Simulation summary

Compound & Symmetry & Theory & Remark & Result \\
\hline
Co2PtCu & P4mm & WC & doubtful: it includes the strain energy of another functional's geometry & formation energy from the elements 0.03 eV atom⁻¹ \\
NbRu₅Al₄ & P4/mmm, #123 & DFT-r2SCAN & - & cell length a 3.045 Å; unit-cell parameter c 14.94 Å; crystal density 8.466 g cm⁻³; average nearest-neighbor distance 2.604 Å; smallest first-neighbour distance of aluminum 2.564 Å; maximum first-shell Al–neighbour separation r_max 3.125 Å \\
Fe2Pt & C2/m & BEEF-vdW & - & volume 13.6 Å³ per atom \\
Ta₂IrNi₈ & C2/m, #12 & BLYP & - & DOS within ~0.4 eV of EF 0.998 states/eV per atom \\